{"compound": "F_O in a-InGaZnO4 (cooling rate 3 K/ps)", "system": "at an O site originally bonded to Ga at 1.85 Å, Zn at 2.03 Å, Zn at 2.07 Å, Zn at 2.09 Å", "method": "HISS", "remark": "a learned potential made the glass; not checked against measurements; one site in one model", "Fermi level, counted upwards from the conduction band minimum, at which the ion takes two electrons and parts into a neutral O vacancy and a distant ion (charge +1) [eV]": 0.58}